{"formula": "MgIn", "sg": "Pmma", "xc": "r2SCAN meta-GGA", "unscreened Drude plasma frequency ħω_p [eV]": 8.82, "minimum unscreened ħω_p over polarizations [eV]": 8.32, "lowest-energy plasmon [eV]": 11.55, "plasmonic figure of merit −ε′/ε″ at 633 nm": 0.98, "solar absorptivity of the opaque material [%]": 14, "visible transmittance T_vis at a film thickness of 10 nm [%]": 14}
{"formula": "RuRhGaGe", "sg": "F-43m", "xc": "r2SCAN meta-GGA", "unscreened Drude plasma frequency ħω_p [eV]": 3.58, "lowest-energy plasmon [eV]": 19.89, "solar absorptivity of the opaque material [%]": 43, "visible transmittance T_vis at a film thickness of 10 nm [%]": 22, "average imaginary part of the interband relative permittivity (800–2500 nm)": 39}
{"formula": "V-Co compound V5Co", "sg": "Cmmm", "xc": "r2SCAN meta-GGA", "unscreened Drude plasma frequency ħω_p [eV]": 4.93, "minimum unscreened ħω_p over polarizations [eV]": 3.94, "lowest-energy plasmon [eV]": 12.54, "plasmonic figure of merit −ε′/ε″ at 633 nm": 0.13, "solar absorptivity of the opaque material [%]": 36, "visible transmittance T_vis at a film thickness of 10 nm [%]": 17}
{"formula": "Ca2PdPt4Ge3 (calcium palladium platinum germanide)", "sg": "P-4m2", "xc": "r2SCAN meta-GGA", "unscreened Drude plasma frequency ħω_p [eV]": 3.66, "minimum unscreened ħω_p over polarizations [eV]": 2.95, "lowest-energy plasmon [eV]": 14.63, "plasmonic figure of merit −ε′/ε″ at 633 nm": 0.33, "solar absorptivity of the opaque material [%]": 40, "visible transmittance T_vis at a film thickness of 10 nm [%]": 32}